Calculated properties

formula, system, theory, remark, electronic contribution to the reaction energy [eV], Gibbs free energy of reaction at 200 °C and 1 bar partial pressure of each gas [eV], Gibbs free energy of reaction at 300 °C and 1 bar partial pressure of each gas [eV], Gibbs free energy of reaction at 400 °C and 1 bar partial pressure of each gas [eV]
reaction Ni(EtCp)2(g) + 7 N2H4(g) → Ni(s) + 14 HCN(g) + 16 H2(g), -, rev-vdW-DF2, "this method missed its lab check, putting depositions too far uphill", 16.55, -2.51, -5.55, -8.65
balanced reaction WCl₆(g) + 3 CH₃CH₂OH(g) ⟶ W(s) + 6 HCl(g) + 3 CH₃CHO(g), -, RPBE//rev-vdW-DF2, "this method missed its lab check, putting depositions too far uphill", 3.07, -1.23, -1.96, -2.69
reaction Pt(acac)2(g) + 3/4 (CH3)3CNH2(g) → Pt(s) + 7/4 Hacac(g) + 3/4 CH3C(CH2)NH2(g) + 3/4 C2H4(g) + 1/2 CO(g), "Hacac: acetylacetone (enol), acac: acetylacetonate", RPBE//rev-vdW-DF2, "this method missed its lab check, putting depositions too far uphill", 0.36, -1.54, -1.89, -2.23
reaction ScCl3(g) + 7/2 Si2Cl6(g) → ScSi(s) + 6 SiCl4(g), -, RPBE//rev-vdW-DF2, "this method missed its lab check, putting depositions too far uphill", 0.32, -0.20, -0.28, -0.36
reaction Cu(hfac)2(g) + CH3CH(CH3)OH(g) → Cu(s) + 2 Hhfac(g) + CH3C(CH3)O(g), "Hhfac: hexafluoroacetylacetone (enol), hfac: hexafluoroacetylacetonate", optB88-vdW//rev-vdW-DF2, "this method missed its lab check, putting depositions too far uphill", -0.16, -1.24, -1.44, -1.64
reaction 5 Ti(CH3CH(CH3)O)4(g) + 3 SiH3CH3(g) → Ti5Si3(s) + 20 CH3C(CH3)O(g) + 3/2 C2H4(g) + 16 H2(g), -, optB88-vdW//rev-vdW-DF2, "this method missed its lab check, putting depositions too far uphill", 33.69, 8.72, 4.35, -0.04
reaction MoH2Cp2(g) + 2/3 H2(g) → Mo(s) + 10/3 CH3CCH(g), -, RPBE//rev-vdW-DF2, "this method missed its lab check, putting depositions too far uphill", 3.44, 1.62, 1.24, 0.85
1:1 reaction of gaseous Co₂(CO)₈ and SiH₂Cl₂ yielding solid Co₂Si plus 8 CO and 2 HCl in the gas phase, -, optB88-vdW//rev-vdW-DF2, "this method missed its lab check, putting depositions too far uphill", 6.60, 0.73, -0.39, -1.50
reaction 2 Ru(Me-amd)2(CO)2(g) + 3 SiH4(g) → Ru2Si3(s) + 4 CH3NCCH2(g) + 2 C2H4(g) + 4 CO(g) + 4 H2(g) + 4 NH3(g), "Me-amd: N,N'-dimethylacetamidinate", rev-vdW-DF2, "this method missed its lab check, putting depositions too far uphill", 6.24, -3.42, -5.29, -7.15
the reaction 19 W(s) + W((CH3)3CN)2(N(CH3)2)2(g) → 4 W2N(s) + 12 WC(s) + 15 H2(g), -, RPBE//rev-vdW-DF2, "this method missed its lab check, putting depositions too far uphill", 2.72, -7.97, -9.46, -10.97
the reaction Co(tmeda)Cl2(g) + chd(g) → Co(s) + tmeda(g) + C6H6(g) + 2 HCl(g), "chd: 1,3-cyclohexadiene, tmeda: tetramethylethylenediamine", rev-vdW-DF2, "this method missed its lab check, putting depositions too far uphill", 0.41, -1.11, -1.36, -1.62
reaction Co(acac)2(g) + 2 SiHCl3(g) + 3 H2(g) → CoSi2(s) + 2 CH3CCC(CH3)O(g) + 6 HCl(g) + 2 H2O(g), acac: acetylacetonate, r2SCAN+rVV10//rev-vdW-DF2, "this method missed its lab check, putting depositions too far uphill", 7.68, 4.19, 3.48, 2.77
ZrBr₄(g) + 4 SiH₃CH₃(g) → ZrSi₂(s) + 2 SiBr₂(g) + 4 H₂(g) + 4 CH₄(g), -, r2SCAN+rVV10//rev-vdW-DF2, "this method missed its lab check, putting depositions too far uphill", 2.57, -0.08, -0.63, -1.17
reaction Ni(CH2CHCH2)Cp(g) + 3 Al(CH3)3(g) → NiAl(s) + Al(CH3)2Cp(g) + Al(CH2CHCH2)(CH3)2(g) + 5 CH3(g), -, RPBE//rev-vdW-DF2, "this method missed its lab check, putting depositions too far uphill", 6.48, 4.22, 3.82, 3.43
reaction TaI5(g) + 3/2 [AlI3]2(g) + 7 H2(g) → Al3Ta(s) + 14 HI(g), -, RPBE//rev-vdW-DF2, "this method missed its lab check, putting depositions too far uphill", 10.90, 7.24, 6.57, 5.91
reaction 3 Rh(acac)3(g) + 4 SiH3CH3(g) → Rh3Si4(s) + 9 CH3CCH(g) + 4 CH2CO(g) + 14 CO(g) + 43/2 H2(g), acac: acetylacetonate, r2SCAN+rVV10//rev-vdW-DF2, "this method missed its lab check, putting depositions too far uphill", 45.08, 10.37, 4.30, -1.78
reaction Ti(CH3CH(CH3)O)4(g) + 2 SiHCl3(g) → TiSi2(s) + 4 CH3C(CH3)O(g) + 6 HCl(g), -, r2SCAN+rVV10//rev-vdW-DF2, "this method missed its lab check, putting depositions too far uphill", 10.89, 5.11, 4.05, 3.00
reaction Co(CO)4(g) + SiH3N(CH3)2(g) → CoSi(s) + CH3NCH2(g) + 4 CO(g) + 2 H2(g), -, optB88-vdW//rev-vdW-DF2, "this method missed its lab check, putting depositions too far uphill", 2.63, -0.79, -1.42, -2.04
reaction 2 Ni(Me-amd)2(g) + 11/2 [AlH(CH3)2]2(g) → Ni2Al3(s) + 2 Al(Me-amd)(CH3)2(g) + 6 Al(CH3)3(g) + 2 CH3NC(CH3)NCH2(g) + 13/2 H2(g), "Me-amd: N,N'-dimethylacetamidinate", RPBE//rev-vdW-DF2, "this method missed its lab check, putting depositions too far uphill", -2.19, -8.83, -10.07, -11.31
reaction Ni(EtCp)2(g) + 2 SiH2I2(g) → NiSi2(s) + 2 cyclo[C(CHCH3)CHCHCHCH](g) + 3 H2(g) + 2 I2(g), -, r2SCAN+rVV10//rev-vdW-DF2, "this method missed its lab check, putting depositions too far uphill", 3.63, 0.95, 0.47, -0.01
reaction 5 Al(CH3CH(CH2)CH3)3(g) + Ni(tmeda)Cl2(g) → NiAl3(s) + 2 AlCl(g) + 11 CH3C(CH2)CH3(g) + 6 CH3CCH(g) + C2H2(g) + 2 HCN(g) + 35/2 H2(g), tmeda: tetramethylethylenediamine, rev-vdW-DF2, "this method missed its lab check, putting depositions too far uphill", 31.15, 2.64, -2.27, -7.19
the reaction TiCl4(g) + 2 (CH3)3CNH2(g) → TiN(s) + CH3C(CH2)CH3(g) + CH3C(CH3)NH(g) + CH3(g) + 4 HCl(g), -, RPBE//rev-vdW-DF2, "this method missed its lab check, putting depositions too far uphill", 5.31, 1.85, 1.27, 0.68
HfBr₄(g) + 4/3 Si₃H₈(g) → HfSi₂(s) + 2 SiBr₂(g) + 16/3 H₂(g), -, r2SCAN+rVV10//rev-vdW-DF2, "this method missed its lab check, putting depositions too far uphill", 3.60, 0.69, 0.15, -0.40
reaction 2/11 Co(s) + Zn(C2H5)2(g) → 1/11 Co2Zn11(s) + 3/2 C(s) + 5/2 CH4(g), -, rev-vdW-DF2, "this method missed its lab check, putting depositions too far uphill", -2.37, -3.13, -3.27, -3.40